BaAu10Bi [Pmmm]
functional: DFT (r2SCAN)
electric field gradient (EFG) V_zz at barium nuclei: 8.07 ×10²¹ V/m²
EFG asymmetry parameter η at the Ba site: 0.20
magnitude of C_Q(Ba): 46.1 MHz
maximum barium nuclear quadrupole resonance (NQR) frequency: 23.2 MHz
electric field gradient (EFG) V_zz at bismuth nuclei: -25.9 ×10²¹ V/m²
EFG asymmetry parameter η at the Bi site: 0.19

SrTcF6 [R-3]
functional: DFT (r2SCAN)
electric field gradient (EFG) V_zz at strontium nuclei: 2.90 ×10²¹ V/m²
EFG asymmetry parameter η at the Sr site: 0.00
magnitude of C_Q(Sr): 21.4 MHz
maximum strontium nuclear quadrupole resonance (NQR) frequency: 3.57 MHz
electric field gradient (EFG) V_zz at technetium nuclei: -3.57 ×10²¹ V/m²
EFG asymmetry parameter η at the Tc site: 0.00

Cs2Rb2CdAs2 [R-3m]
functional: r²SCAN+rVV10
average volume per atom: 44.6 Å^3/atom

ErBe13 [Fm-3c]
functional: DFT (r2SCAN)
reflectance (λ = 450 nm): 44 %
reflectance (λ = 550 nm): 49 %
reflectance (λ = 633 nm): 48 %
reflectance (λ = 650 nm): 48 %